compound & symmetry & case & experimental value & method & remark & result \\
\hline
LiCuInAlTe4 & I-4, No. 82 & under uniaxial strain of +3% in the [110] direction & - & PBEsol & doubtful & static relative permittivity 11 \\
TiNbCoSi2 & I-4m2, No. 119 & - & - & PBEsol+DMFT & - & largest long-lived d-shell local moment in the paramagnetic state 0.691 μ_B; instantaneous d-shell moment (maximum over sites) 1.737 μ_B; quasiparticle mass renormalisation 1.626 \\
Mo3GeSi2 & P4/mmm, No. 123 & - & - & PET-MAD-S 1.6 (machine-learned potential) & - & lowest zone-center optical phonon frequency (negative if imaginary) 111.0 1/cm \\
IrRhCdGa & F-43m, No. 216 & - & - & LDA & - & V/N 15 Å3/atom \\
Y2O2Se & I4/mmm, No. 139 & - & - & MACE-MPA-0 (machine-learned potential) & - & V/N 18 Å3/atom \\
Rb2Na2HfTe4 & C222, No. 21 & - & - & r2SCAN+D3(BJ) & - & V/N 41 Å3/atom \\
Pb2SiGe3 & Imm2, No. 44 & - & - & LDA & - & computed band gap Eg 0.0 eV \\
InPS3Se & P1 & -3% uniaxial strain along [001] & - & r2SCAN & - & V/N 26 Å3/atom \\
VW2Mo5 & I4/mmm, No. 139 & - & - & PBEsol & - & V/N 15 Å3/atom \\
Ba3GeS3O2 & Cmm2, No. 35 & - & - & PBEsol & - & V/N 25 Å3/atom \\
Ba2Au2SnSbGe4 & Amm2 & - & - & PET-OMat-S (machine-learned potential) & - & E_f -0.5 eV/atom \\
N & Immm, No. 71 & pressurized to 1.5 GPa & N2 (solid) at ambient pressure: density = 1.026 g/cm³ (solid nitrogen, cryogenic) & r2SCAN+D3(BJ) & - & a 3.287 Å; unit-cell parameter b 4.374 Å; crystallographic density Dx 1.431 g/cm3; mean distance to the closest neighbouring atom 1.106 Å; shortest N–X distance (X in the first shell) 1.106 Å; longest center-to-vertex distance in the N coordination polyhedron 1.106 Å \\